Calculated properties

r2SCAN run on hexagonal Ti₂AsTe(0001) (P6̄m2, No. 187) finished: E_vac − E_F = 4.6 eV
r2SCAN run on Ca2Ti3Ge4 (P21/c) finished: magnetic moment per atom = 0.2 μ_B/atom
r2SCAN run on monoclinic Be₅Ge₂Si₃N₁₀ (P2₁, No. 4) finished: computed direct gap E_g^dir = 5.11 eV
r2SCAN run on monoclinic Mo₃Co₂Si₃ (Pm, No. 6) finished: volumetric mass density = 8.18 g/cm³, E_compound − E_competing phases = 77 meV per atom, cohesive energy per atom = 5.39 eV/atom, DOS at the Fermi level = 0.52 per eV per atom
r2SCAN+D4 run on GeSe (Cmcm), orbitals: Ge Se finished: Ge s-orbital weight at E_F in the free-standing layer = 21 %, Ge p contribution to the monolayer DOS at the Fermi level = 24 %, Se s-orbital weight at E_F in the free-standing layer = 0.00 %, Se p contribution to the monolayer DOS at the Fermi level = 53 %
r2SCAN+rVV10 run on triclinic BeHf₄Zr₂Cl₁₂ (P1̄, No. 2), neutral vacancy on the chlorine sublattice, Cl-rich finished: defect formation enthalpy ΔH_f = 4.8 eV
r2SCAN run on rhombohedral Sc₉Zr₁₀N₂₀ (R3̄m, No. 166) finished: ΔH_f = -2.0 eV/atom
r2SCAN run on cubic LiWIn₂₆P₂₆(111) (F4̄3m, No. 216) finished: γ_surf = 0.8 J m⁻²
r2SCAN+rVV10 run on CsPt3In5Ga (R-3m) finished: magnetic moment per atom = 0.0 μ_B/atom
r2SCAN+rVV10 run on rhombohedral (CO₂)(TeF₆) (R3̄, No. 148), (213̄1) facet finished: γ_surf = 0.1 J m⁻²
the study of adsorption in HSE06 (starting from r2SCAN's structures) run on trigonal InAl₄(0001) (P3̄, No. 147) finished: O adsorption energy (HSE06) = 0.79 eV
r2SCAN+rVV10 run on NiAuBi3 (P63mc) finished: shear modulus of elasticity = 15 GPa, modulus of elasticity = 42 GPa